N on O's site in amorphous InGaZnO4, at an O site originally bonded to Ga at 1.91 Å, In at 2.14 Å, In at 2.26 Å, In at 2.33 Å | r²SCAN (remark: a learned potential made the glass; not checked against measurements, and a related check on crystals missed; the RPA puts such levels lower in energy; one site in one model) | transition level below conduction band (+1/-1): 0.99 eV